## isolated slab with 6 metal-atom layers built from bulk P21/c Hf₀.₅Zr₀.₅O₂ in the (001) orientation, Hf and Zr in alternate planes, 2×1 cell, bare, doped with 1 Ta for Hf and 1 N for O per 53 Å² cell, dopants in the outermost cation layer at the face with the lower vacuum level before doping
LDA on r2SCAN+rVV10 geometries results
remark: not checked against measurements
doping energy with monoclinic TaON as Ta reservoir and monoclinic HfO₂ as product phase: -0.074 eV per Ta
dopant-induced change in the vacuum energy difference across the slab (surface with higher E_vac before doping minus the opposite surface): 0.36 eV

## monoclinic ZrO2 (P21/c), C on O's site next to Y on Zr's site, charge 0, spin 1/2, on the O site with 3 Zr at a mean 2.09 Å, about C1 symmetry, nucleus: O with 3 Zr at 2.07 to 2.10 Å, 2.77 Å from the atom with the most spin
PBEsol on HSE06 geometries results
isotropic hyperfine interaction with the oxygen-17 nucleus: -11.0 MHz
axial component of the ¹⁷O hyperfine tensor, (A∥ − A_iso)/2: -4.65 MHz
¹⁷O nuclear quadrupole coupling e²Qq/h: -0.68 MHz
net spin within the atom's Voronoi cell: 0.033 electrons

## a-InGaZnO (In:Ga:Zn = 2:1:2), O atom (neighbours Ga at 1.81 Å (which has 4 O), Zn at 2.00 Å (4 O), In at 2.11 Å (5 O)), quenched sample no. 6, free of defects, convolved with a 1 eV broadening function, energies calibrated on the observed peak of ZnO
LAK with a full core hole on r2SCAN geometries results
remark: not checked against measurements; a learned potential made the glass
oxygen K-edge photoabsorption cross section at peak 1 of 3: 1.06 Mb
oxygen K-edge photoabsorption cross section at peak 2 of 3: 1.13 Mb
σ_abs at the 3rd of 3 O K-edge peaks: 0.36 Mb

## Al(CH₃)₂* + CuI* → Al(CH₃)₂I* + Cu* on Al/Cu-terminated θ-CuAl₂(101)
harmonic transition-state theory on rev-vdW-DF2 results
remark: this method missed its lab check on barriers
log10(k_f/s⁻¹) at 200 °C, per site at unit coverages: 8.3
log10(k_f/s⁻¹) at 300 °C, per site at unit coverages: 8.7
log10(k_f/s⁻¹) at 400 °C, per site at unit coverages: 9.0

## the product complex of the gas-phase ligand exchange Sb(N(CH3)2)3 + Al(CH3)3 → Sb(N(CH3)2)2(CH3) + Al(N(CH3)2)(CH3)2, singlet
PBE0-D3(BJ)//ωB97X-D3(BJ) results
remark: not checked against measurements
enthalpy change from the free reactants at 298 K: -195.8 kJ/mol

## NH₂ adsorbed on GaAs(100)-(2×2), ending in As dimers with one H each, non-dissociative adsorption, θ = 0.78 nm⁻²
HSE06-D3//r2SCAN+rVV10 results
remark: not checked against measurements; the program warned about an electronic state; a self-trapped state could be lower; the gap nearly closes, so it's sensitive to the cell and method; at best metastable, as a reacted form is lower in r2SCAN+rVV10
ΔE_ads (negative means binding): -0.83 eV

## beta-silicon nitride, Si–C defect pair (Si_N–C_N), charge +1, spin 1/2, on the N site with 3 Si at a mean 1.73 Å and the N site with 3 Si at a mean 1.73 Å, about C1 symmetry, nucleus: Si with 3 N at 1.73 to 1.76 Å and 1 C at 1.86 Å, 2.88 Å from the atom with the most spin
PBEsol on HSE06 geometries results
remark: this charge is never the stable one
net spin within the atom's Voronoi cell: 0.010 electrons

## amorphous In-Zn oxide (In:Zn = 1:5), O atom (bonded to 1 In and 3 Zn; 3.12 Å from the defect) at an O vacancy holding one H (charge +1; as H on metal; the missing O was bonded to 2 In and 2 Zn; nearest metals Zn at 2.0 Å, Zn at 2.0 Å, In at 2.2 Å, In at 2.9 Å and Zn at 3.2 Å)
r2SCAN results
remark: such values missed their lab check; a learned potential made the glass
¹⁷O NMR quadrupolar coupling parameter C_Q: 1.93 MHz
quadrupolar asymmetry: 0.34

## bare Ge(100) surface with buckled (asymmetric) dimers ordered p(2×2), reaction WF5* → WF4* + F* (further dissociation; following WF6 → WF5* + F*; the grafted W is bonded to one Ge of the surface), in-plane supercell area 1.28 nm²
HSE06-D3(BJ)//r2SCAN+rVV10 results
remark: not checked against measurements
reaction energy, E(products) − E(reactants): 0.34 eV
ΔE to the best-site product found: 0.26 eV

## P in place of Co at the Σ3 (112)[11̄0] symmetric tilt boundary of CaF2-structure CoSi₂, ground-state solute position, one solute per 1.04 nm² of boundary
r2SCAN results
solute-to-nearest-Co distance for the P solute: 2.23 Å
solute-to-nearest-Si distance for the P solute: 2.36 Å
Bader charge of the phosphorus solute: -1.51 e
site volume of the P solute from Voronoi tessellation: 12.2 Å3

## amorphous InZnO_x (In/Zn = 1/2), O atom (bonded to 1 In and 3 Zn; 3.98 Å from the defect) at interstitial H (charge +1; as a hydroxyl; nearest metals Zn at 2.3 Å, Zn at 2.4 Å, Zn at 2.5 Å, In at 2.6 Å and Zn at 2.7 Å)
r2SCAN results
remark: such values missed their lab check; a learned potential made the glass; includes a lasting rearrangement of the glass
¹⁷O NMR quadrupolar coupling parameter C_Q: -1.59 MHz
quadrupolar asymmetry: 0.53

## Be-Zr codoped zincblende GaN with 4.17% and 4.17% of the cations replaced, respectively, zero pressure, one Ga₄₄Be₂Zr₂N₄₈ SQS
r2SCAN+rVV10 results
Ga effective coordination number: 4.0
mean bond length of gallium atoms: 1.945 Å
Zr effective coordination number: 4.0
mean bond length of zirconium atoms: 2.051 Å
Be effective coordination number: 4.0
mean bond length of beryllium atoms: 1.824 Å

## Ti substituting for Co at the coincidence interface of Si-terminated CoSi2(111) with two sheets of graphene, one solute atom per 1.10 nm², matched at 3:7 surface cells, rotated by 10.9°, graphene strained by 0.1% and 0.1%
RPBE+D4 results
remark: the same calculation in r2SCAN missed its lab check; an idealized interface, with no sites tried inside the graphene; a lower, rearranged form isn't counted
free-surface minus interface segregation energy per solute atom (Rice-Wang, negative = embrittling), with the solute on the CoSi₂ fracture surface: 0.47 eV

## step MoCl₄* + SiI₃* → MoCl₃* + SiClI₃* on the Si-terminated (101̄1) facet of hexagonal MoSi₂
r2SCAN+rVV10//rev-vdW-DF2 results
remark: the same calculation in rev-vdW-DF2 missed its lab check; the surface itself rearranges; an adsorbate has partly split; a lower path, on which other bonds change too, may exist
activation barrier with respect to the separately adsorbed reactants: 1.81 eV

## B-niobium pentoxide, Ba at the Nb position (Ba_Nb)
HSE06 results
no-phonon line energy for electron trapping by the defect in charge state 0: 2.30 eV
lattice reorganization energy λ (e⁻ capture, initial q = 0): 1.31 eV
mean phonon energy of the q → q − 1 electron-capture transition with q = 0: 87 meV
lower bound on the Huang–Rhys factor S for electron capture in charge state 0: 15.2
classical CC-diagram barrier to nonradiative electron trapping by a defect of charge 0: 0.18 eV
E_em (radiative e⁻ capture, initial charge 0): 0.99 eV

## gaseous WCl5(py), name: pentachloro(pyridine)tungsten
ωB97M-V//ωB97X-D3(BJ) results
W 5d character of the orbital vacated on vertical ionization: 64 %
Cl 3p character of the orbital vacated on vertical ionization: 33 %
r.m.s. radius of the orbital that loses an electron on vertical ionisation: 1.8 Å